DFT results

orthorhombic PtPd2Ti3Ge2Si in No. 38
functional: DFT-PBEsol
energy of mixing ΔE_mix (reference states: Ti3Pd3Ge2Si and Ti3Pt3Ge2Si, both in space group P-62m): -5.147 meV atom⁻¹